Calculated properties

* gaseous Y(OH)(OiPr)2, name: hydroxodiisopropoxoyttrium: binary-encounter-Bethe (BEB) theory on Hartree-Fock orbitals with an ωB97M-V threshold (remark: not checked against measurements) total electron-impact ionization cross section at 70 eV 24.9 Å², total electron-impact ionization cross section at 100 eV 24.8 Å², total electron-impact ionization cross section at 200 eV 20.2 Å², total electron-impact ionization cross section at 500 eV 12.1 Å², total electron-impact ionization cross section at 1000 eV 7.39 Å²
* gaseous tBuNH2, name: tert-butylamine: binary-encounter-Bethe (BEB) theory on G0W0 levels//ωB97X-D3(BJ) (remark: not checked against measurements) total electron-impact ionization cross section at 70 eV 14.5 Å², total electron-impact ionization cross section at 100 eV 14.1 Å², total electron-impact ionization cross section at 200 eV 11.2 Å², total electron-impact ionization cross section at 500 eV 6.54 Å², total electron-impact ionization cross section at 1000 eV 3.95 Å²